Simulation summary

PBE0-D3(BJ) on r²SCAN+rVV10 geometries gives the reaction Si-C + HF → Si-F + H-C of one molecule with one Si-C bond in organosilicate glass (SiCOH) with 25% of the bridging O atoms replaced by CH2 (Si32C16O48H32 supercell) (one representative site, d(Si–C) = 1.85 Å, attacked Si bound to 2 O + 2 C, leaving C to 2 H + 2 Si, ∠Si–C–X = 105°, 109°, 118°) (remark: the glass is a bond-switching model) a theoretical band gap at Γ of the host cell before the molecule is added of 7.01 eV, a theoretical Γ-point electronic gap of the cell in the initial state (molecule in place, not yet reacted) of 7.03 eV, a theoretical zone-centre energy gap of the cell at the reaction's saddle point of 7.02 eV and a theoretical cell bandgap at the Γ point after the reaction of 6.93 eV.
PBE0-D3(BJ) on r²SCAN+rVV10 geometries gives the reaction Hf-O + HF → Hf-F + H-O of one molecule with one Hf-O bond in HfO2 glass (one typical site with d(Hf–O) = 2.25 Å, CN(attacked Hf) = 7 O, CN(leaving O) = 4 Hf, ∠Hf–O–Hf = 94°, 102° and 125° to this bond) (remark: a learned potential made the glass; the molecule splits at another bond first) a theoretical cell bandgap at the Γ point after the reaction of 6.45 eV.
PBE0-D3(BJ) on r²SCAN+rVV10 geometries predicts that the reaction Si-O + NH3 → Si-NH2 + H-O of one molecule with one Si-O bond in carbon-doped oxide (SiCOH) with two CH3 for every three Si (amorphous Si27C18O45H54 model) (one bond selected for low E_TS, r = 1.64 Å, θ(Si–O–Si) = 130°, nearest neighbors of attacked Si: 3 O and 1 C, of leaving O: 2 Si) (remark: the glass is a bond-switching model) has a theoretical band gap at Γ of the host cell before the molecule is added of 7.88 eV, a theoretical Γ-point electronic gap of the cell in the initial state (molecule in place, not yet reacted) of 6.55 eV, a theoretical zone-centre energy gap of the cell at the reaction's saddle point of 6.91 eV and a theoretical cell bandgap at the Γ point after the reaction of 7.22 eV.
PBE0-D3(BJ) on r²SCAN+rVV10 geometries predicts that the reaction Y-O + HF → Y-F + H-O of one molecule with one Y-O bond in Y2Si2O7 glass (a single bond of length 2.41 Å selected for low TS energy, target Y bound to 8 O, departing O bound to 1 Si plus 3 Y at 96°, 101° and 151° from the bond) (remark: a learned potential made the glass; the molecule falls apart with no barrier; the attacked bond doesn't fully break) has a theoretical cell bandgap at the Γ point after the reaction of 6.82 eV.
PBE0-D3(BJ) on r²SCAN+rVV10 geometries predicts that the reaction Al-N + HCl → Al-Cl + H-N of one molecule with one Al-N bond in AlN glass (at one 1.86 Å bond picked for a low transition state and for a low product, with the attacked Al bonded to 4 N, and the leaving N to 4 Al at angles of 86°, 107° and 162° to the bond) (remark: a learned potential made the glass) has a theoretical band gap at Γ of the host cell before the molecule is added of 4.21 eV.
PBE0-D3(BJ) on r²SCAN+rVV10 geometries predicts that the reaction Si-N + HCl → Si-Cl + H-N of one molecule with one Si-N bond in amorphous SiCN:H with a hydrogen content of 39 at.% (simulation cell Si36N22C28H54) (for one typical Si–N bond of length 1.77 Å, Si bound to 3 N and 1 C, departing N bound to 3 Si, Si–N–Si angles of 118° and 122° to this bond) (remark: the glass is a bond-switching model; the highest of 2 saddles) has a theoretical zone-centre energy gap of the cell at the reaction's saddle point of 5.66 eV.
PBE0-D3(BJ) on r²SCAN+rVV10 geometries gives the reaction Si-OH + H2 → Si-H + H2O of one molecule with one Si-OH bond in amorphous SiO2 with one OH group to six Si (modelled as Si36O75H6) (at one 1.62 Å bond picked for a low transition state, with the attacked Si bonded to 4 O, and the leaving O to 1 H and 1 Si at an angle of 114° to the bond) (remark: the glass is a bond-switching model; the highest of 2 saddles) a theoretical zone-centre energy gap of the cell at the reaction's saddle point of 6.75 eV.
PBE0-D3(BJ) on r²SCAN+rVV10 geometries gives the reaction Si-O + H2O → Si-OH + H-O of one molecule with one Si-O bond in amorphous SiOCN with 11% H (modelled as Si40O40N18C10H14) (at one 1.65 Å bond picked for a low transition state, with the attacked Si bonded to 2 O and 2 N, and the leaving O to 2 Si at an angle of 134° to the bond) (remark: the glass is a bond-switching model) a theoretical band gap at Γ of the host cell before the molecule is added of 6.04 eV, a theoretical Γ-point electronic gap of the cell in the initial state (molecule in place, not yet reacted) of 6.02 eV, a theoretical zone-centre energy gap of the cell at the reaction's saddle point of 6.20 eV and a theoretical cell bandgap at the Γ point after the reaction of 6.14 eV.
PBE0-D3(BJ) on r²SCAN+rVV10 geometries predicts that the reaction Si-N + HCl → Si-Cl + H-N of one molecule with one Si-N bond in Si3N4 glass (attack at the Si of one SiN4 unit, 1.68 Å bond taken as typical, leaving N shared by 3 Si at 126° and 137° to this bond) (remark: a learned potential made the glass) has a theoretical band gap at Γ of the host cell before the molecule is added of 5.20 eV.
r²SCAN+rVV10 predicts that the reaction Si-O + HF → Si-F + H-O of one molecule with one Si-O bond in Si2N2O glass (one bond selected for low E_TS, r = 1.63 Å, θ(Si–O–Si) = 122°, nearest neighbors of attacked Si: 3 O and 1 N, of leaving O: 2 Si) (remark: a learned potential made the glass) has a theoretical band gap at Γ of the host cell before the molecule is added of 4.11 eV and a theoretical Γ-point electronic gap of the cell in the initial state (molecule in place, not yet reacted) of 4.12 eV.
PBE0-D3(BJ) on r²SCAN+rVV10 geometries predicts that the reaction Sn-O + HF → Sn-F + H-O of one molecule with one Sn-O bond in SnO2 glass (attack at the Sn of one SnO6 unit, 2.05 Å bond taken as typical, leaving O shared by 3 Sn at 102° and 130° to this bond) (remark: a learned potential made the glass; the molecule falls apart with no barrier; the attacked bond doesn't fully break) has a theoretical cell bandgap at the Γ point after the reaction of 2.96 eV.
PBE0-D3(BJ) on r²SCAN+rVV10 geometries gives the reaction Si-O + H2O → Si-OH + H-O of one molecule with one Si-O bond in P2O5-SiO2 glass with an atomic ratio Si:P of 8:1 (model composition Si32P4O74) (one site selected for a low-lying product, d(Si–O) = 1.65 Å, ∠Si–O–P = 130°, attacked Si with 4 O neighbors, leaving O with 1 P and 1 Si) (remark: the glass is a bond-switching model) a theoretical band gap at Γ of the host cell before the molecule is added of 7.85 eV, a theoretical Γ-point electronic gap of the cell in the initial state (molecule in place, not yet reacted) of 7.25 eV, a theoretical zone-centre energy gap of the cell at the reaction's saddle point of 6.83 eV and a theoretical cell bandgap at the Γ point after the reaction of 7.59 eV.